DFT results

compound & symmetry & case & method & workfunction [eV] \\
\hline
ZnPtU(101) & Pnma & - & DFT-r2SCAN & 3.77 \\
HfCo2B2 & I4/mmm & (114) surface, no spin & DFT-r2SCAN & 4.28 \\
Ga$_2$Mn$_2$Si(11-21) & P-3m1 & - & DFT-r2SCAN & 4.41 \\
Ir$_3$TiMg$_2$(100) & Cmmm & - & DFT-r2SCAN & 4.55 \\
Ta$_3$Sc$_2$Ge$_4$(011) & P2$_1$/c & - & DFT-r2SCAN & 3.93 \\
PdZr$_4$Si(101) & P4/mcc & - & DFT-r2SCAN & 3.50 \\
Hf2MnSi2 & C2/m & (001) surface & DFT-r2SCAN & 3.85 \\
La2Cu2Ag & P4/mbm & (211) surface & DFT-r2SCAN & 2.95 \\